DFT-r2SCAN predicts that LaPd2P [No. 63] has an unscreened Drude plasma frequency ħω_p of 3.38 eV, a minimum unscreened plasma energy over polarizations of 3.03 eV, a lowest plasmon energy of 12.90 eV, a total solar absorptance of an opaque surface of 50 %, a VLT (10 nm film) of 38 % and a width of the photon-energy range with hyperbolic dispersion of 0.00 eV.

r2SCAN+rVV10 gives Ba(OH)I·4H2O [P-1] a m_h* (15° from c*) of 1.0 m0 and an effective hole mass along a direction 15° from the a axis of 12 m0.

DFT-r2SCAN predicts that Sc3HfIn4 [No. 51] has a density of states at the Fermi energy including spin-orbit interaction of 0.50 per eV per atom.

DFT-r2SCAN predicts that Ru-99 Mossbauer data on BaRu2Ga3 [No. 63] has an isomeric shift of ruthenium referred to Ru metal of -0.40 mm/s, a Ru Mössbauer quadrupole coupling constant e²qQ of -0.73 mm/s, an EFG V_zz (Ru) of -9.48 ×10²¹ V/m² and a η of the EFG at Ru of 0.39.

r2SCAN+U predicts that BaSrCoF6 [No. 163] has a bulk/shear modulus ratio of 3.02, a longitudinal speed of sound of 4.35 km/s, a sound velocity v_T (shear mode) of 2.08 km/s, a Debye velocity of 2.34 km/s, a characteristic Debye temperature Θ of 266 K and a minimum lattice thermal conductivity κ_min of 0.69 W/m-K.

r2SCAN+rVV10 predicts that CuNb2Se4S2 [No. 12] has an EFG V_zz (Cu) of 0.51 ×10²¹ V/m², a η of the EFG at Cu of 0.11, a magnitude of the Cu quadrupole coupling constant of 2.72 MHz, a highest Cu NQR frequency of 1.36 MHz, an EFG V_zz (Nb) of 5.16 ×10²¹ V/m² and a η of the EFG at Nb of 0.53.

r2SCAN+U gives CoAm2O4 [No. 2] a mean Bader charge on cobalt atoms of 1.38 e, a mean Bader charge on americium atoms of 1.97 e and a mean Bader charge on oxygen atoms of -1.33 e.

DFT-r2SCAN predicts that Ru2AgZn9 [No. 123] (remark: metallic, and in good metals electrons carry most of the heat) has a bulk/shear modulus ratio of 2.70, a longitudinal speed of sound of 4.69 km/s, a sound velocity v_T (shear mode) of 2.33 km/s, a Debye velocity of 2.62 km/s, a characteristic Debye temperature Θ of 324 K and a minimum lattice thermal conductivity κ_min of 0.90 W/m-K.

r2SCAN+rVV10 gives Ag2PTeSe4 [P1] a width of the photon-energy range with hyperbolic dispersion of 0.33 eV and an average interband ε₂ between 800 and 2500 nm of 6.3.

DFT-r2SCAN gives TbDyAg2O4 [No. 164] a basal-plane hole effective mass of 1.9 m0 and a c-axis hole effective mass of 6.0 m0.

DFT-r2SCAN predicts that V3Cr2Al [No. 123] has a density of states at the Fermi level of 0.68 per eV per atom.

r2SCAN shifted to the HSE06 gap + spin-orbit coupling gives CaBiO2I [No. 63] an index of refraction for a-polarized light (589 nm) of 2.36, a refractive index for 589 nm light polarised parallel to the b-axis of 2.23 and a refractive index n_c at 589 nm of 2.35.